Computed values

| Crystal | Symmetry | Case | Method | Lowest photon energy hν with α ≥ 10 μm⁻¹ [eV] | Reflectance (589 nm) [%] | Optical constant n at 589 nm | Extinction coefficient κ (λ = 589 nm) | Optical constant n at 193 nm | Extinction coefficient κ (λ = 193 nm) | observed |
|---|---|---|---|---|---|---|---|---|---|---|
| PNbO4 | C2/c | - | HSE06 | 3.995 | 13.02 | 2.129 | 0.000 | 2.397 | 1.323 | - |
| Pb$_{3}$HgSe$_{2}$Te$_{2}$ | Amm2, no. 38 | - | PBEsol | 1.111 | 59.15 | 4.915 | 3.625 | 1.254 | 1.757 | - |
| SnTiBr$_{6}$ | Fm$\bar{3}$m, no. 225 | - | B3LYP | 2.975 | 19.15 | 2.557 | 0.000 | 1.036 | 0.918 | - |
| SiGe | P-4m2 | +1% biaxial strain in the (100) plane | r2SCAN-L | 1.987 | 45.61 | 5.038 | 0.771 | 0.813 | 2.639 | - |
| Mg2SiO4 | P-3m1 | -1.5% uniaxial strain along [1-100] | PBEsol | 5.941 | 7.287 | 1.740 | 0.000 | 2.002 | 0.193 | unstrained Mg2SiO4 (olivine): refractive index = 1.651 (at 589 nm, mean index) |
| stillwellite-type CaBPO$_{5}$ | - | - | HSE06 | 9.072 | 5.794 | 1.634 | 0.000 | 1.763 | 0.000 | - |
| Pd$_{2}$PtZn$_{2}$O$_{8}$ | C2/m, no. 12 | - | HSE06 | 2.898 | 22.91 | 2.837 | 0.000 | 2.048 | 1.842 | - |
| Pb$_{2}$ZnF$_{6}$ | I4/mmm, no. 139 | - | DD-r2SCANH | 8.357 | 6.276 | 1.669 | 0.000 | 1.872 | 0.000 | - |